Formula & Space group & Method & Heat of formation [eV/atom] \\
\hline
Pt₂Ni₂SiGe₃ & Pm & DFT-PBE & -0.40 \\